gaseous SnMe3(CH2Ph), name: (benzyl)trimethyltin
functional: PBE0-D3(BJ)//ωB97X-D3(BJ)
remark: not checked against measurements
vertical ionization energy: 7.84 eV
first adiabatic ionization energy: 7.32 eV

cubic TaC [Fm-3m], Cu diffusion by exchange with a vacancy, substitutional on the Ta site, paired with V_Ta
functional: optB86b-vdW on r2SCAN geometries
remark: the same calculation in r2SCAN missed its lab check
activation energy of diffusion at a fixed vacancy concentration: 4.27 eV

cubic Ni [Fm-3m], Fᵢ center, FM, lowest-energy site, F coordinated by 4 Ni, relative to F₂ gas
functional: PBEsol on rescaled RPBE geometries
remark: not checked against measurements
solution energy E_sol excluding zero-point energy: 1.86 eV
heat of solution with the ZPE correction calculated in RPBE: 1.91 eV

amorphous HfO2 and amorphous SiO2 between TiN(001) electrodes with 1.7 more O per nm², O atom (bonded to 1 H at 0.99 Å, 1 Si at 1.67 Å and 1 Ti at 2.19 Å; bonded to the added H; 2.1 Å into the amorphous SiO2 from the electrode's outer plane) at interstitial H (2.3 Å into the amorphous SiO2 from the electrode's outer plane) in a stack
functional: LAK ΔSCF on r2SCAN geometries
remark: atoms' shifts narrowly missed their lab check; one small model of the interface
change in the same atom's O 1s binding energy on introducing the defect: 2.74 eV

amorphous phase of InGaZnO₄ (3 K/ps quench), O atom (of those within 4 Å) whose 1s level changes most at an O vacancy (charge 0)
functional: r2SCAN with half a core hole
remark: such values missed their lab check; a learned potential made the glass; some sites include a lasting rearrangement of the glass
site-averaged O K-edge XANES centroid (16 sites, range 528–548 eV, broadening 1 eV, aligned to the experimental ZnO peak): 538.76 eV
centre of gravity of the oxygen K-edge X-ray absorption from 528 to 548 eV, with 1 eV broadening and the energy scale set by the measured ZnO peak, smallest of 16 site values: 537.94 eV
highest O K-edge XAS centroid among 16 sites (528–548 eV window, 1 eV broadening, aligned to the experimental peak of ZnO): 539.35 eV
site-to-site variation (1σ) in the O K-edge XAS centroid energy across 16 sites: 0.36 eV
mean O K-edge absorption centroid energy of the 3 O atoms bonded to 2 Ga and 2 Zn (window 528–548 eV, broadening 1 eV, energy scale calibrated to the measured peak of ZnO): 538.71 eV
O K-edge XAS centroid (528–548 eV, 1 eV broadening, calibrated to the measured ZnO peak, averaged over the 5 O sites bonded to 1 In, 1 Ga and 1 Zn): 538.84 eV

a-In–Ga–Zn–O with cation ratio In:Ga:Zn = 2:1:1, In atom (bonded to 6 O; 3.97 Å from the defect) at an O vacancy (charge 0; the missing O was bonded to 1 In, 1 Ga and 1 Zn; nearest metals Zn at 1.5 Å, Ga at 1.7 Å, In at 2.1 Å, Ga at 2.9 Å and Zn at 3.5 Å)
functional: LAK on r2SCAN geometries
remark: such values missed their lab check, which had only other elements; a learned potential made the glass
¹¹⁵In quadrupolar coupling constant C_Q: 208 MHz

zircon-type ZrSiO₄, (V_O–V_O) defect complex, most favourable atomic arrangement for each defect charge
functional: DD-r2SCAN
remark: not checked against measurements
algebraically smallest eigenvalue of Pij, the elastic dipole tensor, in the 0 charge state (positive if the crystal expands): -11.2 eV
middle principal value of the elastic dipole tensor Pij at q = 0 (positive = expands the crystal): -4.7 eV
highest principal component of the elastic dipole tensor, P_max (charge state 0, positive for expansion of the host): -4.1 eV

a free-standing (001) film of 6 cation layers cut from tetragonal (P42/nmc) ZrO2, indexed on a 3.6 × 3.6 × 5.2 Å cell, bare
functional: r2SCAN+rVV10
remark: not checked against measurements
layer-resolved ECoN averaged over both slab faces, cation layer 1 from the surface: 4.6
layer-resolved ECoN averaged over both slab faces, cation layer 2 from the surface: 5.8
layer-resolved ECoN averaged over both slab faces, cation layer 3 from the surface: 6.2

alpha-Al₂O₃ [R-3c], (Hᵢ–N_O) defect complex, charge 0, C1 symmetry, local vibrational mode: the 3rd highest of 3, a bend or wag of H across its bond to N
functional: HSE06 at r2SCAN's lattice
harmonic frequency: 986 cm⁻¹

reaction TiCp(NH)Cl2* → TiCpCl2* + NH* on N/Ti-terminated TiN(100)
functional: rev-vdW-DF2
remark: this method puts whole depositions too far uphill
ΔE_rxn (species adsorbed separately): 0.63 eV

periodic bulk crystal of MgF₂ [P42/mnm], etch reaction MgF2(s) + PMe3(g) → MgF2(PMe3)(g)
functional: RPBE//r2SCAN+rVV10
remark: only r2SCAN+rVV10 has a lab check's verdict
overall ΔE per removed atom: 2.20 eV

hcp–bcc heterophase boundary joining Ti(0001) to Mo(110), the lowest in energy of 3 small samples, listed from the bottom up, matched at 14:15 surface cells, strained by up to 0.7%, close-packed rows parallel, with about 25% of the atoms exchanged at random between the two interfacial planes
functional: PBEsol + Landauer transport
remark: the same calculation in r2SCAN missed its lab check on sharp joins of pure metals; the mixing is imposed, and needn't be stable; may not be converged; its magnetic state is unsure
ASR (area-specific resistance): 2.10 fΩ m²
mean electron reflection probability for incidence from the lower Ti: 56.6 %
average electron reflection coefficient, incident from the top Mo: 74.0 %
areal Landauer conductance: 0.3111 ×10¹⁵ S/m²